At the DD-r2SCAN + one-dimensional multiphonon theory with HSE06 coupling level, a nearest-neighbor Va_{As}–B_{Ga} pair in GaAs (net spin moment: 1 μB for charge 0, 0 μB for charge -1, metastable defect configuration for charge 0) (remark: the same atoms are lower as another defect; a lower electronic state was found; the pair isn't bound at some charges; one vibration describes it poorly; such values missed their lab check badly, and real capture can be far faster) shows a direct NMP electron capture cross section, 300 K, charge state 0 of 1.4e-14 cm². According to DD-r2SCAN + one-dimensional multiphonon theory with HSE06 coupling, F on O's site in wurtzite BeO [P63mc] (net spin 0 μB at charge +1 and 1 μB at charge 0) (remark: one charge is never the lowest (negative U); the carrier changes its orbital on the way; from an extrapolated curve; other routes probably dominate; near or past the s-wave limit, so it only shows fast capture; such values missed their lab check badly, and real capture can be far faster) has a direct NMP electron capture cross section, 300 K, charge state +1 of 2.3e-12 cm². According to DD-r2SCAN + one-dimensional multiphonon theory with HSE06 coupling, vanadium (V, which isn't a vacancy) on Si's site next to a vacancy of Si in 4H-SiC [P63mc] (on the hexagonal site of Si and the quasi-cubic site of Si, net spin 1 μB at charge 0 and 2 μB at charge -1) (remark: the same atoms are lower as another defect; the spin is unsure; may be a broken-symmetry spin state; other routes probably dominate; such values missed their lab check badly, and real capture can be far faster) has a direct multiphonon hole capture cross-section at 300 K, charge state -1 of 6e-23 cm². According to HISS + one-dimensional multiphonon theory with HSE06 coupling, a nearest-neighbor Va_{O}–C_{O} pair in beta-Ga2O3 [C2/m] (3-fold Ga-coordinated O site (mean distance 1.91 Å) and 4-fold Ga-coordinated O site (mean distance 2.01 Å), total magnetic moment 0 μB for q = 0 and 1 μB for q = -1) (remark: one charge is never the lowest (negative U); one vibration describes it poorly; such values missed their lab check badly, and real capture can be far faster) has a direct NMP electron capture cross section, 300 K, charge state 0 of 2.8e-19 cm². At the DD-r2SCAN + one-dimensional multiphonon theory with HSE06 coupling level, a nearest-neighbor Va_{N}–Ge_{Al} pair in AlN (net spin moment: 1 μB for charge -1, 0 μB for charge -2, metastable defect configuration for charge -1) (remark: one charge is never the lowest (negative U); a lower electronic state was found; other routes probably dominate; depends on where the coupling is taken; such values missed their lab check badly, and real capture can be far faster) shows a direct NMP electron capture cross section, 300 K, charge state -1 of 6.3e-22 cm². At the r2SCAN + one-dimensional multiphonon theory with HSE06 coupling level, Sb_{Si} in sinoite (Si2N2O) (net spin moment: 1 μB for charge 0, 0 μB for charge -1) (remark: such values missed their lab check badly, and real capture can be far faster) shows a direct NMP electron capture cross section, 300 K, charge state 0 of 7e-21 cm². According to HSE06 + one-dimensional multiphonon theory, a nearest-neighbor Hf_{Si}–F_{O} pair in α-quartz SiO2 [P3_221] (net spin moment: 1 μB for charge 0, 0 μB for charge -1, metastable defect configuration for charge 0) (remark: one charge is never the lowest (negative U); it has rearranged away from the named sites; one vibration describes it poorly; depends on where the coupling is taken; such values missed their lab check badly, and real capture can be far faster) has a direct NMP electron capture cross section, 300 K, charge state 0 of 1.5e-14 cm², a direct NMP electron capture cross section, 150 K, charge state 0 of 2.1e-14 cm², a direct NMP electron capture cross section, 450 K, charge state 0 of 1.2e-14 cm², a direct multiphonon rate coefficient for electron capture at T = 300 K into the defect with initial charge q = 0 of 2.5e-07 cm³/s and a local Arrhenius activation energy of the electron-capture cross-section σn at about 300 K, trap charge 0 before capture of -0.01 eV. At the HSE06 + one-dimensional multiphonon theory level, La on Hf's site in HfO2 [Pca21] (net spin 1 μB at charge 0 and 0 μB at charge -1) (remark: the same atoms are lower as another defect; from an extrapolated curve; near or past the s-wave limit, so it only shows fast capture; such values missed their lab check badly, and real capture can be far faster) shows a direct multiphonon hole capture cross-section at 300 K, charge state -1 of 1.2e-13 cm², a direct multiphonon hole capture cross-section at 150 K, charge state -1 of 2.3e-13 cm², a direct multiphonon hole capture cross-section at 450 K, charge state -1 of 8.6e-14 cm², a nonradiative hole capture coefficient at 300 K, direct multiphonon emission, for a centre initially in charge state -1 of 7.8e-07 cm³/s and a local Arrhenius activation energy of the cross-section for capturing a hole at charge -1, near 300 K of -0.02 eV. At the HISS + one-dimensional multiphonon theory with HSE06 coupling level, Va_{Sc} in cubic Sc2O3 (Sc site type: 6 × O at mean 2.12 Å, spin polarization 0 μB at q = -1 and 1 μB at q = -2, metastable minimum used for q = -2) (remark: one charge is never the lowest (negative U); a lower electronic state was found; the carrier changes its orbital on the way; one vibration describes it poorly; other routes probably dominate; such values missed their lab check badly, and real capture can be far faster) shows a direct multiphonon hole capture cross-section at 300 K, charge state -2 of 8e-21 cm². According to HISS + one-dimensional multiphonon theory with HSE06 coupling, Zr_{i} in monoclinic ZrO2 (net spin moment: 1 μB for charge +3, 0 μB for charge +2) (remark: other routes probably dominate; such values missed their lab check badly, and real capture can be far faster) has a direct NMP electron capture cross section, 300 K, charge state +3 of 2.7e-16 cm². According to r2SCAN + one-dimensional multiphonon theory with HSE06 coupling, a nearest-neighbor C_{i}–Sb_{Si} pair in Si (net spin moment: 0 μB for charge +1, 1 μB for charge 0) (remark: from an extrapolated curve; such values missed their lab check badly, and real capture can be far faster) has a direct multiphonon hole capture cross-section at 300 K, charge state 0 of 3.2e-16 cm². At the HSE06 + one-dimensional multiphonon theory level, S_{O} in quartz-type GeO2 (net spin moment: 1 μB for charge +1, 0 μB for charge 0) (remark: the same atoms are lower as another defect; such values missed their lab check badly, and real capture can be far faster) shows a direct multiphonon hole capture cross-section at 300 K, charge state 0 of 1.8e-17 cm², a direct multiphonon hole capture cross-section at 150 K, charge state 0 of 1.5e-17 cm², a direct multiphonon hole capture cross-section at 450 K, charge state 0 of 2.4e-17 cm², a nonradiative hole capture coefficient at 300 K, direct multiphonon emission, for a centre initially in charge state 0 of 6.5e-11 cm³/s and a local Arrhenius activation energy of the cross-section for capturing a hole at charge 0, near 300 K of 0.02 eV. According to HISS + one-dimensional multiphonon theory with HSE06 coupling, F_{i} in α-CaF2 (net spin moment: 1 μB for charge 0, 0 μB for charge -1) (remark: the carrier changes its orbital on the way; from an extrapolated curve; near or past the s-wave limit, so it only shows fast capture; such values missed their lab check badly, and real capture can be far faster) has a direct multiphonon hole capture cross-section at 300 K, charge state -1 of 1.4e-13 cm². At the r2SCAN + one-dimensional multiphonon theory with HSE06 coupling level, a nearest-neighbor H_{i}–C_{O} pair in HfZrO4 [Pc] (on the O sublattice with 2 Hf and 2 Zr neighbours, average bond length 2.19 Å, total magnetization 1 μB for q = 0 and 0 μB for q = -1, in a metastable structure at q = 0) (remark: one charge is never the lowest (negative U); such values missed their lab check badly, and real capture can be far faster) shows a direct NMP electron capture cross section, 300 K, charge state 0 of 1.3e-21 cm². According to HSE06 + one-dimensional multiphonon theory, N_{O} in anatase TiO2 [I4_1/amd] (net spin moment: 1 μB for charge +2, 0 μB for charge +1, metastable defect configuration for charge +1) (remark: one charge is never the lowest (negative U); it has rearranged away from the named sites; a lower electronic state was found; one vibration describes it poorly; other routes probably dominate; depends on where the coupling is taken; such values missed their lab check badly, and real capture can be far faster) has a direct NMP electron capture cross section, 300 K, charge state +2 of 4.7e-17 cm², a direct NMP electron capture cross section, 150 K, charge state +2 of 4.3e-17 cm², a direct NMP electron capture cross section, 450 K, charge state +2 of 4.6e-17 cm², a direct multiphonon rate coefficient for electron capture at T = 300 K into the defect with initial charge q = +2 of 5.9e-10 cm³/s and a local Arrhenius activation energy of the electron-capture cross-section σn at about 300 K, trap charge +2 before capture of 0.00 eV. At the HSE06 + one-dimensional multiphonon theory level, Ni_{B} in c-BAs (net spin moment: 2 μB for charge -1, 1 μB for charge -2) (remark: the carrier changes its orbital on the way; from an extrapolated curve; such values missed their lab check badly, and real capture can be far faster) shows a direct NMP electron capture cross section, 300 K, charge state -1 of 4.1e-17 cm², a direct NMP electron capture cross section, 150 K, charge state -1 of 1.2e-17 cm², a direct NMP electron capture cross section, 450 K, charge state -1 of 6.4e-17 cm², a direct multiphonon rate coefficient for electron capture at T = 300 K into the defect with initial charge q = -1 of 8.1e-10 cm³/s and a local Arrhenius activation energy of the electron-capture cross-section σn at about 300 K, trap charge -1 before capture of 0.03 eV.